| Crystal | System | Theory | Remark | Result |
|---|---|---|---|---|
| pristine surface of amorphous InGaZnO4 | surface O atom (bonded to 3 Zn, and to N of the adsorbate; 1.7 Å below the adsorbate-free surface's top heavy atom) beside reacted NF3 (split into NO (with O from the slab, on O), F (on In and Zn) and 2 × F (on Ga)), θ = 0.86 nm⁻² | HSE06 ΔSCF on r2SCAN+rVV10 geometries | its lab check passed, but had no case like this; one small patch, and a learned potential made the glass; other products may be lower; less sure, as electrons probably drifted into a level that the hole pulls down | O 1s XPS binding energy referred to the vacuum level of the surface before adsorption and calibrated to a single measured peak 537.73 eV; oxygen 1s core-electron binding energy shift (ΔCEBE) from the same level in the substrate 1.69 eV |
| dried non-crystalline SiO2 featuring exposed, strained Si sites and free OH groups at an areal density of 1.4 nm⁻² | reaction SiHCl3 → SiHCl2* + Cl* (opening one of the surface's Si-O bonds), at a gas pressure of 10 Pa, in a 1.45 nm² simulation cell | transition-state theory on ωB97M-V//r2SCAN+rVV10 | r2SCAN+rVV10 missed its lab check on sticking probabilities; one patch of a glass that a learned potential made; the slab has a lower form | kB T² d ln k/dT for the reaction from the adsorbed state at 250 °C 0.38 eV; common logarithm of the forward reaction rate coefficient (per second, from the adsorbed state) at 250 °C 7.8; log10 of the backward rate constant (s⁻¹) at 250 °C 0.9; log10 of the gross forward rate per site in s⁻¹ at 250 °C, not corrected for the reverse reaction 1.1 |